DFT-PBEsol predicts that MnNi3Se2S2 in Cmm2 (remark: without LO-TO splitting) has an ω_max(Γ) of 427 cm^-1.
PBEsol+D3(BJ) gives Li2CdSiTe4 in I-42m (remark: without LO-TO splitting) an ω_max(Γ) of 396 cm^-1.
rVV10 predicts that monoclinic CBr4 in C2/c (at 8 GPa) (remark: without LO-TO splitting) has an ω_max(Γ) of 631 cm^-1.
PET-OMat-S+D3(BJ) (machine-learned potential) gives carbon ditelluride (CTe2) in Pbcn (remark: without LO-TO splitting) an ω_max(Γ) of 1062 cm^-1.
HSEsol gives Rb2SeI6 in Fm-3m (remark: without LO-TO splitting) an ω_max(Γ) of 191 cm^-1.
MACE-MPA-0 (machine-learned potential) predicts that LaRuAl in C2/m (remark: without LO-TO splitting) has an ω_max(Γ) of 313 cm^-1.
PET-OMat-S+D3(BJ) (machine-learned potential) predicts that C10H4F3NO2S in P21/c (at 6 GPa) (remark: without LO-TO splitting) has an ω_max(Γ) of 3284 cm^-1.
DFT-PBEsol predicts that Al3P2As in P3m1 (remark: without LO-TO splitting) has an ω_max(Γ) of 434 cm^-1.
PET-OMat-S (machine-learned potential) predicts that CuScSeTe in R3m (remark: without LO-TO splitting) has an ω_max(Γ) of 249 cm^-1.
GFN1-xTB (tight binding) predicts that Pd7Al in P-1 (remark: without LO-TO splitting) has an ω_max(Γ) of 201 cm^-1.
HSE06+D3(BJ) gives C5H5I3GaN in P21/c (remark: without LO-TO splitting) an ω_max(Γ) of 3229 cm^-1.
SevenNet-l3i5 (machine-learned potential) gives LaY2Co4In2 in C2/m (remark: without LO-TO splitting) an ω_max(Γ) of 236 cm^-1.